With r2SCAN+rVV10, we obtain for Na2CuVS4 (Fddd) a ρ of 2.88 g/cm³, an energy relative to the most stable decomposition products of 32 meV atom⁻¹ and a cohesive energy (E_coh) of 3.98 eV atom⁻¹.
With r2SCAN, we obtain for Ta3Co2Au3 (P4/mmm) a ρ of 16.31 g/cm³, an energy relative to the most stable decomposition products of 25 meV atom⁻¹, a cohesive energy (E_coh) of 5.57 eV atom⁻¹ and a density of states at the Fermi level of 0.56 per eV per atom.
With r2SCAN, we obtain for Y2SnSb (Cmcm) a ρ of 6.02 g/cm³, an energy relative to the most stable decomposition products of 13 meV atom⁻¹, a cohesive energy (E_coh) of 4.62 eV atom⁻¹ and a density of states at the Fermi level of 0.35 per eV per atom.
With r2SCAN, we obtain for Ni7Co2O9 (Fm-3m) a ρ of 6.81 g/cm³, an energy relative to the most stable decomposition products of 31 meV atom⁻¹ and a cohesive energy (E_coh) of 4.90 eV atom⁻¹.
Calculations on Mg5Tl2In12Si5Sb4P20 (C2) with r2SCAN yield a ρ of 4.31 g/cm³ and a cohesive energy (E_coh) of 3.35 eV atom⁻¹.
With r2SCAN+rVV10, we obtain for TlInS2 (P212121) a ρ of 5.88 g/cm³, an energy relative to the most stable decomposition products of 52 meV atom⁻¹ and a cohesive energy (E_coh) of 3.45 eV atom⁻¹.
Calculations on Ti5Ta (P6/mmm) with PBEsol yield a ρ of 6.97 g/cm³, an energy relative to the most stable decomposition products of 38 meV atom⁻¹ and a density of states at the Fermi level of 1.12 per eV per atom.
Calculations on GdSc22AlTe12S24 (Pm) with r2SCAN+rVV10 yield a ρ of 3.85 g/cm³, an energy relative to the most stable decomposition products of 42 meV atom⁻¹ and a cohesive energy (E_coh) of 5.30 eV atom⁻¹.